First-principles data

Compound	Space group	Case	Theory	Result
hexagonal In1 Pt2	P6_3/mmc	-	AM05	calculated VBM–CBM gap 0.00 eV
orthorhombic Al5 Co2 Ni2 Rh1	Amm2	-0.5% biaxial strain in the (010) plane	PET-OMat-S (machine-learned potential)	V/N 12.1 Å^3/atom